First-principles data

r²SCAN predicts that a neutral H interstitial in YLuTa2O8 (C2) (24-atom cell) has a largest host-atom relaxation distance of 0.313 Å.
r²SCAN predicts that a neutral H interstitial in Pb4Cd3S7 (Cm) (42-atom cell) has a largest host-atom relaxation distance of 0.355 Å.
r²SCAN predicts that F_i⁰ in CsPd2F5 (No. 12) (32-atom host supercell) has a largest host-atom relaxation distance of 0.541 Å.
r²SCAN gives a neutral Li interstitial in Cd2Zn4S5Se (Cm) (36-atom cell) a largest host-atom relaxation distance of 0.119 Å.
r²SCAN predicts that a neutral Te interstitial in Y2TeS (P63/mmc) (32-atom cell) has a largest host-atom relaxation distance of 2.244 Å.
GGA-PBEsol gives Mn_i⁰ in AgMnTiS4 (No. 74) (28-atom host supercell) a largest host-atom relaxation distance of 0.379 Å.
r²SCAN gives Sn_i⁰ in Ba2Mg4Sn3Sb (No. 115) (40-atom host supercell) a largest host-atom relaxation distance of 0.631 Å.
r²SCAN gives a neutral Au interstitial in Pd2Au3In (Fddd) (36-atom cell) a largest host-atom relaxation distance of 1.982 Å.